Calculated properties

A neutral Hf vacancy (site 4 of 4) in Hf7TiC8 in P4/mmm (32-atom cell, from the pure elements) was studied in r²SCAN, where its defect formation enthalpy ΔHf equals 9.6 eV.
A neutral Ir-on-Zn antisite in ZnIr2Sn2 in P-3m1 (30-atom cell, from the pure elements) was studied in r²SCAN+SOC (remark: doubtful: it includes the strain energy of another functional's geometry), where its defect formation enthalpy ΔHf equals 1.4 eV.
A neutral silver-on-gallium antisite defect in ordered AgIn0.5Ga0.5Te2 in I-42m, no. 121 (32 atoms per supercell, pure elements as reference) was studied in r²SCAN, where its defect formation enthalpy ΔHf equals 1.4 eV.
A neutral hydrogen interstitial in Cd5Te6Zn in Pm, no. 6 (24 atoms per supercell, pure elements as reference) was studied in optB88-vdW, where its defect formation enthalpy ΔHf equals 1.6 eV.
Within HSE, a neutral tellurium vacancy (site 6 of 8) in Mo2Te8VW in P3m1, no. 156 (36 atoms per supercell, pure elements as reference) (remark: doubtful: it includes the strain energy of another functional's geometry) is found to have a defect formation enthalpy ΔHf of -0.4 eV.
Within vdW-DF-cx, a neutral rhenium-on-selenium antisite defect (site 1 of 4) in NbReSe8W2 in Imm2, no. 44 (24 atoms per supercell, pure elements as reference) (remark: doubtful: it includes the strain energy of another functional's geometry) is found to have a defect formation enthalpy ΔHf of 5.9 eV.
A neutral Te vacancy (site 9 of 10) in HfVPd3Te10 in P1 (30-atom cell, from the pure elements) was studied in GGA-PBEsol, where its defect formation enthalpy ΔHf equals 1.5 eV.
A neutral Sb vacancy (site 2 of 2) in MnPd12Sb3 in P4/mmm (32-atom cell, from the pure elements) was studied in SevenNet-l3i5 (machine-learned potential), where its defect formation enthalpy ΔHf equals 2.4 eV.
A neutral tantalum-on-strontium antisite defect (site 1 of 2) in O9Sr3TaTi2 in P-3m1, no. 164 (45 atoms per supercell, pure elements as reference) was studied in MACE-MPA-0 (machine-learned potential), where its defect formation enthalpy ΔHf equals 6.4 eV.
Within GGA-PBEsol, a neutral copper vacancy (site 1 of 2) in Al6Cu6Ti in C2/m, no. 12 (26 atoms per supercell, pure elements as reference) is found to have a defect formation enthalpy ΔHf of 1.3 eV.
A neutral sulfur vacancy (site 1 of 7) in ordered NbWS3.5Te0.5 in P1, no. 1 (24 atoms per supercell, pure elements as reference) was studied in r²SCAN+D3(BJ), where its defect formation enthalpy ΔHf equals 3.1 eV.
Within GGA-PBEsol, a neutral H interstitial in YbMgGe in Pnma (24-atom cell, from the pure elements) is found to have a defect formation enthalpy ΔHf of -0.3 eV.
Within rev-vdW-DF2, a neutral O vacancy (site 4 of 4) in Lu2Si2O7 in P41212 (44-atom cell, from the pure elements) (remark: doubtful: it includes the strain energy of another functional's geometry) is found to have a defect formation enthalpy ΔHf of 5.8 eV.
A neutral bromine vacancy (site 2 of 3) in Br2ClZr in Amm2, no. 38 (32 atoms per supercell, pure elements as reference) was studied in SCAN+rVV10 (remark: doubtful: it includes the strain energy of another functional's geometry), where its defect formation enthalpy ΔHf equals 4.1 eV.
A neutral polonium vacancy in LiNaPo in P4/nmm, no. 129 (24 atoms per supercell, pure elements as reference) was studied in r²SCAN+SOC (remark: doubtful: it includes the strain energy of another functional's geometry), where its defect formation enthalpy ΔHf equals 3.5 eV.
Within GGA-PBEsol, a neutral strontium vacancy in CuPd4Si3Sr2 in P-4m2, no. 115 (30 atoms per supercell, pure elements as reference) is found to have a defect formation enthalpy ΔHf of 3.5 eV.
Within TM, a neutral scandium vacancy in Pt7Sc in Fm-3m, no. 225 (Pt-rich case, periodic cell with 32 atoms) (remark: doubtful: it includes the strain energy of another functional's geometry) is found to have a defect formation enthalpy ΔHf of 0.5 eV.
Within GGA-PBEsol, a neutral titanium-on-tantalum antisite defect (next to 5 Si, 4 Ta and 6 Ti) in Si6Ta5Ti5 in Amm2, no. 38 (32 atoms per supercell, pure elements as reference) is found to have a defect formation enthalpy ΔHf of -0.3 eV.
A neutral In-on-Cu antisite in Y3Cu2In3 in P31m (24-atom cell, from the pure elements) was studied in r²SCAN+SOC, where its defect formation enthalpy ΔHf equals 0.0 eV.
Within r²SCAN+SOC, a neutral barium-on-indium antisite defect (site 3 of 3) in Ag6BaIn6 in C2/m, no. 12 (26 atoms per supercell, pure elements as reference) (remark: doubtful: it includes the strain energy of another functional's geometry) is found to have a defect formation enthalpy ΔHf of 0.9 eV.
A neutral Ti-on-Al antisite in TiCoAl in Cmcm (36-atom cell, from the pure elements) was studied in GGA-PBEsol, where its defect formation enthalpy ΔHf equals 0.9 eV.
A neutral H interstitial in CdZnIn4O8 in R3m (28-atom cell, from the pure elements) was studied in SevenNet-0 (machine-learned potential), where its defect formation enthalpy ΔHf equals -0.2 eV.
Within GGA-PBEsol, a neutral Sc-on-Co antisite in Sc3CoZn2 in P4/mmm (24-atom cell, from the pure elements) is found to have a defect formation enthalpy ΔHf of 2.0 eV.
Within r²SCAN+D3(BJ), a neutral cadmium-on-tin antisite defect in ordered Cd0.5Zn1.5SnO4 in R-3m, no. 166 (28 atoms per supercell, pure elements as reference) is found to have a defect formation enthalpy ΔHf of 4.4 eV.